Crystal & Symmetry & System & experiment & Functional & Result \\
\hline
rhombohedral SrB$_2$PtO$_6$ & R$\bar{3}$, No. 148 & - & - & DFT-HSE06 & unit cell dimension a 4.856 Å; c 16.90 Å; density 5.778 g cm⁻³; average distance from each atom to its closest neighbor 1.552 Å; d$_{min}$(Pt–first shell) 2.000 Å; maximum distance from Pt to its first-shell neighbors 2.000 Å \\
hexagonal Zr$_4$HfSiN$_2$ & P$\bar{6}$m2, No. 187 & - & - & DFT-r2SCAN & unit cell dimension a 3.250 Å; c 14.57 Å; density 7.467 g cm⁻³; average distance from each atom to its closest neighbor 2.462 Å; d$_{min}$(N–first shell) 2.278 Å; maximum distance from N to its first-shell neighbors 2.281 Å \\
monoclinic cobalt phosphosulfide & P2$_1$/c, No. 14 & - & CoPS (pyrite-type derivative, tetragonal): density = 5.08 g/cm³ (298 K, X-ray density) & DFT-r2SCAN & unit cell dimension a 5.565 Å; unit-cell edge length b 5.395 Å; c 5.533 Å; density 5.031 g cm⁻³; average distance from each atom to its closest neighbor 2.185 Å; conventional unit-cell parameter β 104.2 deg \\
orthorhombic K$_2$SnAs$_2$ & Ibam, No. 72 & uniaxial [010] strain of +0.8% & - & DFT-HSE06 & unit cell dimension a 7.272 Å; unit-cell edge length b 13.58 Å; c 6.949 Å; density 3.355 g cm⁻³; average distance from each atom to its closest neighbor 2.938 Å; d$_{min}$(K–first shell) 3.401 Å \\
monoclinic RuFeP$_2$ & P2$_1$/m, No. 11 & under biaxial strain of +1% in the (001) plane & - & DFT-PBEsol & unit cell dimension a 5.366 Å; unit-cell edge length b 3.079 Å; c 5.905 Å; density 7.451 g cm⁻³; average distance from each atom to its closest neighbor 2.266 Å; d$_{min}$(Ru–first shell) 2.355 Å \\
rhombohedral carbon & R$\bar{3}$m, No. 166 & uniaxial [0001] strain of +1% & unstrained C (graphite, P63/mmc): density = 2.22 g/cm³ (293 K) & r²SCAN+rVV10 & unit cell dimension a 2.455 Å; c 20.70 Å; density 2.214 g cm⁻³; average distance from each atom to its closest neighbor 1.418 Å; d$_{min}$(C–first shell) 1.418 Å; maximum distance from C to its first-shell neighbors 1.418 Å \\
monoclinic K$_2$AuCuSe$_2$ & C2/m, No. 12 & under biaxial strain of -1.5% in the (010) plane & - & DFT-HSE06 & unit cell dimension a 14.79 Å; unit-cell edge length b 4.960 Å; c 5.201 Å; density 4.323 g cm⁻³; average distance from each atom to its closest neighbor 2.634 Å; d$_{min}$(K–first shell) 3.253 Å \\
monoclinic WPO$_4$F & C2/c, No. 15 & - & - & DFT-r2SCAN & unit cell dimension a 7.046 Å; unit-cell edge length b 7.892 Å; c 7.452 Å; density 5.334 g cm⁻³; average distance from each atom to its closest neighbor 1.665 Å; conventional unit-cell parameter β 116.5 deg \\